Calculated properties

Co2FeSn (P4/mmm) by TM => E_f -0.09 eV per atom